DFT results

tantalum(III) nitride in P-6m2, WC structure, uniaxial tensile stress along [2-1-10] superimposed on a constant 8 GPa hydrostatic pressure, stress and strain measured from the pressurized state by r2SCAN -> enthalpy change ΔH at a tensile strain of 27.5% 860.0 meV/atom
elemental tantalum in Im-3m, relaxed (112)[-1-11] shear, constant hydrostatic P = 8 GPa, stress and strain measured from the pressurized state by r2SCAN (remark: past the first instability in r2SCAN) -> enthalpy of deformation (17.5% strain in shear) 86.7 meV/atom, enthalpy of deformation (19.5% strain in shear) 102.2 meV/atom, enthalpy of deformation (21% strain in shear) 114.0 meV/atom, enthalpy of deformation (22.8% strain in shear) 127.6 meV/atom, enthalpy of deformation (24.5% strain in shear) 140.5 meV/atom
gallium monoarsenide in F-43m, constant hydrostatic P = −2 GPa, tension ∥ [111], other σij relaxed, σ and ε referenced to the state under P alone by r2SCAN -> enthalpy change ΔH at a tensile strain of 13.8% 136.8 meV/atom, enthalpy change ΔH at a tensile strain of 15% 156.1 meV/atom, enthalpy change ΔH at a tensile strain of 17.5% 193.0 meV/atom